Simulation summary

RuIr₃Si₂ [Pmc2₁]; r2SCAN meta-GGA; ε′(633 nm) 5.0; ε_2 at 633 nm 26
HfRu₆P₄ [P6̄m2]; r2SCAN meta-GGA; ε′(633 nm) 11; ε_2 at 633 nm 27
SrNiIrP₂ [I4̄m2]; r2SCAN meta-GGA; ε′(633 nm) -3.0; ε_2 at 633 nm 7.4
SrRh₂Ge [Cmcm]; r2SCAN meta-GGA; ε′(633 nm) -0.38; ε_2 at 633 nm 15
Ta2NbTe6 [C2/m]; r2SCAN+rVV10; ε′(633 nm) 7.7; ε_2 at 633 nm 12
YbAgSi [P6̄2m]; r2SCAN meta-GGA; ε′(633 nm) 6.0; ε_2 at 633 nm 13
TiTa₂W [Fm3̄m]; r2SCAN meta-GGA; ε′(633 nm) -1.2; ε_2 at 633 nm 12
Zr₅PdSb₃ [P6₃/mcm]; r2SCAN meta-GGA; ε′(633 nm) 0.30; ε_2 at 633 nm 20
CaRhIrP2 [C2/m]; r2SCAN meta-GGA; ε′(633 nm) 3.1; ε_2 at 633 nm 11
ScGeTe [P4/nmm]; r2SCAN meta-GGA; ε′(633 nm) 3.7; ε_2 at 633 nm 9.3
Ti3C2P [P63/mmc]; r2SCAN meta-GGA; ε′(633 nm) 7.5; ε_2 at 633 nm 27
Ti₈Zn [I4/mmm]; r2SCAN meta-GGA; ε′(633 nm) -2.4; ε_2 at 633 nm 22
CaSc₂S₃ [P3̄m1]; r2SCAN meta-GGA; ε′(633 nm) -5.0; ε_2 at 633 nm 3.2
Y₂Pt₄SnGe₃ [P4̄m2]; r2SCAN meta-GGA; ε′(633 nm) -4.1; ε_2 at 633 nm 15
BaPtGe2 [Cmcm]; r2SCAN meta-GGA; ε′(633 nm) -0.05; ε_2 at 633 nm 12
Ti4AuIn [Cmmm]; r2SCAN meta-GGA; ε′(633 nm) -0.39; ε_2 at 633 nm 25
RuPt₄ [I4/m]; r2SCAN meta-GGA; ε′(633 nm) -29; ε_2 at 633 nm 28
Y₂RuB₁₀ [Pbam]; r2SCAN meta-GGA; ε′(633 nm) 8.9; ε_2 at 633 nm 11
LuAuSi [P6̄m2]; r2SCAN meta-GGA; ε′(633 nm) 4.5; ε_2 at 633 nm 22
Ca2YMgS4 [P2/m]; r2SCAN meta-GGA; ε′(633 nm) 1.7; ε_2 at 633 nm 0.87
Ca₆AgAl [I4/mmm]; r2SCAN meta-GGA; ε′(633 nm) -8.9; ε_2 at 633 nm 4.6
Sc₂NiSn₂ [C2/m]; r2SCAN meta-GGA; ε′(633 nm) 2.3; ε_2 at 633 nm 17
Hf₆IrAl₂ [P6̄2m]; r2SCAN meta-GGA; ε′(633 nm) 4.4; ε_2 at 633 nm 17
WMnPt₂ [P4/mmm]; r2SCAN meta-GGA; ε′(633 nm) 1.1; ε_2 at 633 nm 29